According to r2SCAN+U, inverse spinel NiAl$_2$O$_4$ [P4$_1$22] has an isochoric specific heat at 298 K of 0.665 J/(g K). At the r2SCAN meta-GGA level, Cu$_2$FeInS$_4$ [I$\bar{4}$2m] shows an isochoric specific heat at 298 K of 0.426 J/(g K). According to r2SCAN meta-GGA, ZnIr$_2$Se$_4$ [Fd$\bar{3}$m] has an isochoric specific heat at 298 K of 0.214 J/(g K). According to r2SCAN+U, Ni(VO)$_2$(PO$_4$)$_2$·4H$_2$O [I4/m] has an isochoric specific heat at 298 K of 0.823 J/(g K).